DFT results

When an O atom (bonded to 1 In and 3 Ga; 3.99 Å from the defect) at interstitial H (charge -1; as H on metal; nearest metals Ga at 1.7 Å, In at 2.3 Å, Ga at 2.5 Å, Ga at 2.6 Å and Zn at 3.1 Å) in non-crystalline InGaZnO₄ formed by cooling at 270 kelvin per picosecond is calculated with r2SCAN meta-GGA (remark: not checked against measurements; a learned potential made the glass; usually not the lowest form at this charge; without the cell's charged background, about 0.2 eV higher per unit of positive charge; with the core hole its sign may differ), the initial-state O 1s binding-energy shift (relative to its element's mean in the defect-free film) is 0.05 eV and the initial-state O 1s binding-energy shift (relative to the same atom without the defect) is -0.04 eV.